First-principles data

Q: What does HSE06-D3(BJ)//r²SCAN+rVV10 give for the reaction C4H11O3Si* + H* → C4H10 + H2O3Si* at a full inhibitor layer of butyltrihydroxysilane (bound by Si(nBu)(OH)3 → SiC4H11O3* + H*; 2.8 per nm²) on methylated amorphous SiO2 with 2.8 × 10¹⁴ Si-CH3/cm² and 1.4 × 10¹⁴ OH/cm² (SiOCH model) (1.45 nm² supercell) (remark: r2SCAN+rVV10 missed its lab check on layers' densities and losses; one patch of a glass that a learned potential made; the slab may have a lower form)?
A: The activation barrier is 2.68 eV, the reaction energy (to the adsorbed products) is -0.84 eV, the reaction energy (to the separated products) is -0.39 eV and the desorption energy of the gaseous product is 0.45 eV.